First-principles data

LAK on r²SCAN geometries predicts that a Zn atom (bonded to 4 O; 3.74 Å from the defect) at an O vacancy (charge +2; the missing O was bonded to 1 In and 2 Zn; nearest metals Zn at 1.9 Å, Zn at 2.3 Å, In at 2.4 Å, Zn at 3.3 Å and In at 3.3 Å) in amorphous InGaZnO4 generated with a cooling rate of 270 K/ps (remark: such values missed their lab check; a learned potential made the glass) has a quadrupole coupling C_Q of ⁶⁷Zn of -21.6 MHz.